DFT results

harmonic transition-state theory on optB88-vdW//rev-vdW-DF2 run on the reaction MoO2Br2* → MoO2Br* + Br* on Mo(110) precovered with 23.2 B per nm², 1.12 nm² cell (remark: the same calculation in rev-vdW-DF2 missed its lab check on clean surfaces' barriers; the saddle has no imaginary mode on a rigid slab; may be too fast, as any rise to the separated fragments isn't counted) finished: reactive sticking coefficient at 300 °C (log10) = 0.0
harmonic transition-state theory on optB88-vdW//rev-vdW-DF2 run on RhF6* → RhF5* + F* on Rh(111) precovered with 23.8 B/nm², periodic surface cell of 1.01 square nanometres (remark: the same calculation in rev-vdW-DF2 missed its lab check on clean surfaces' barriers; the layer has a lower arrangement that the search missed; the surface itself rearranges; counts from the reactant's rearranged layer; may be too fast, as any rise to the separated fragments isn't counted) finished: reactive sticking coefficient at 300 °C (log10) = 0.0
harmonic transition-state theory on r2SCAN+rVV10//rev-vdW-DF2 run on surface reaction N2H4(ads) → 2 NH2(ads) on Ru(10-15) with C2H5 preadsorbed at a coverage of 5.9 nm⁻², periodic surface cell of 1.35 square nanometres (remark: the same calculation in rev-vdW-DF2 missed its lab check on clean surfaces' barriers; the layer has a lower arrangement that the search missed; the layer rearranges into a higher form than its reference, and a lower one may exist; the search may have missed a lower arrangement of the layer; any barrier to entering the layer is left out) finished: log10 of the reactive uptake coefficient at 300 °C, excluding site blocking by the layer = -1.4
harmonic transition-state theory on rev-vdW-DF2 run on reaction Ir(C2H4)2(acac)* → Ir(C2H4)(acac)* + C2H4* on Ir(211) precovered with 7.7 NH per nm², 1.82 nm² cell, acac: acetylacetonate (remark: this method missed its lab check on clean surfaces' barriers; the barrier may be far too high, as the path may not begin at the reactant's lowest pose; any barrier to entering the layer is left out; may be too fast, as any rise to the separated fragments isn't counted) finished: log10 of the reactive uptake coefficient at 300 °C, excluding site blocking by the layer = 0.0
harmonic transition-state theory on RPBE//rev-vdW-DF2 run on reaction AlH3(N(CH3)3)* → AlH3* + N(CH3)3* on Al-terminated γ-TiAl(110) precovered with 19.0 Ti per nm², periodic surface cell of 1.37 square nanometres (remark: the surface itself rearranges; the layer rearranges into a lower form than its reference; may be too fast, as any rise to the separated fragments isn't counted) finished: reactive sticking coefficient at 300 °C (log10) = 0.0
harmonic transition-state theory on r2SCAN+rVV10//rev-vdW-DF2 run on HBr* → Br* + H* step on Al-terminated Al3Ta(110) carrying a preadsorbed bromine density of 7.2 per nm², periodic surface cell of 1.4 square nanometres (remark: the same calculation in rev-vdW-DF2 missed its lab check on clean surfaces' barriers; the layer has a lower arrangement that the search missed; the surface itself rearranges; may include a further rebuilding of the surface; any barrier to entering the layer is left out; the saddle is mainly another motion than the bond's breaking) finished: log10 of the reactive uptake coefficient at 300 °C, excluding site blocking by the layer = -3.0
harmonic transition-state theory on optB88-vdW//rev-vdW-DF2 run on the reaction Rh(CH2CHCH2)(CO)2* → Rh(CO)2* + CH2CHCH2* on Si-terminated MnP-type RhSi(011) (axes b < a < c) precovered with 7.6 I per nm², 1.58 nm² cell (remark: the same calculation in rev-vdW-DF2 missed its lab check on clean surfaces' barriers; the surface itself rearranges; the layer rearranges into a higher form than its reference, and a lower one may exist; only an estimate, as no saddle converged; may be too fast, as any rise to the separated fragments isn't counted) finished: log10 of the reactive uptake coefficient at 300 °C, excluding site blocking by the layer = -24.2
harmonic transition-state theory on r2SCAN+rVV10//rev-vdW-DF2 run on decomposition of adsorbed AlH(CH3)2 to adsorbed AlH(CH3) and CH3 over Al/Ir-terminated IrAl(110) with 15.6 preadsorbed iridium atoms per square nanometer, periodic surface cell of 1.02 square nanometres (remark: the same calculation in rev-vdW-DF2 missed its lab check on clean surfaces' barriers; further bonds break past the saddle) finished: reactive sticking coefficient at 300 °C (log10) = 0.0
harmonic transition-state theory on optB88-vdW//rev-vdW-DF2 run on Ti(CH3)Cl3* → TiCl3* + CH3* on Si/Ti-terminated Ti5Si3(0001) (remark: the same calculation in rev-vdW-DF2 missed its lab check on barriers; a stray imaginary mode, so a lower structure may lie near; the program warned about an electronic state; it probably has a faster way to split) finished: reactive sticking coefficient at 300 °C (log10) = 0.0
harmonic transition-state theory on optB88-vdW//rev-vdW-DF2 run on reaction Cu(Me-amd)* → Cu* + Me-amd* on Al-terminated θ-CuAl2(001) precovered with 15.7 Al per nm², 1.46 nm² cell, Me-amd: N,N'-dimethylacetamidinate (remark: the same calculation in rev-vdW-DF2 missed its lab check on clean surfaces' barriers; may be too fast, as any rise to the separated fragments isn't counted) finished: reactive sticking coefficient at 300 °C (log10) = 0.0
harmonic transition-state theory on rev-vdW-DF2 run on reaction Ni(Me-amd)2* → Ni(CH3NC(CH3)NCH2)(Me-amd)* + H* on Ni/Si-terminated NiSi(111) precovered with 2.6 Si per nm², 1.54 nm² cell, Me-amd: N,N'-dimethylacetamidinate (remark: this method missed its lab check on clean surfaces' barriers; the saddle has no imaginary mode on a rigid slab; DFT didn't follow the whole path; may be too fast, as any rise to the separated fragments isn't counted) finished: reactive sticking coefficient at 300 °C (log10) = 0.0
harmonic transition-state theory on rev-vdW-DF2 run on reaction Co(EtCp)2* → Co(EtCp)* + (EtCp)* on Si-terminated CoSi2(111) precovered with 8.1 H per nm², periodic surface cell of 1.49 square nanometres (remark: this method missed its lab check on clean surfaces' barriers; the layer has a lower arrangement that the search missed; any barrier to entering the layer is left out; the saddle is mainly another motion than the bond's breaking; may be too fast, as any rise to the separated fragments isn't counted) finished: log10 of the reactive uptake coefficient at 300 °C, excluding site blocking by the layer = -6.8